Simulation summary

Si(110), with one H on each top Si atom, then modified (H replaced by F: 9.6 per nm²), recoil ejection of SiF from the surface, kick along the outward normal to the group SiF as a whole, which has 3 Si-Si bonds to the surface and whose Si lies 1.34 Å below the highest atom, 1.25 nm² cell at 0 K, one trajectory after a recoil of 8.71 eV by r2SCAN molecular dynamics -> force on the SiF group directed back towards the surface at 109.71 fs 0.34 eV/Å, force on the SiF group directed back towards the surface at 142.41 fs 0.18 eV/Å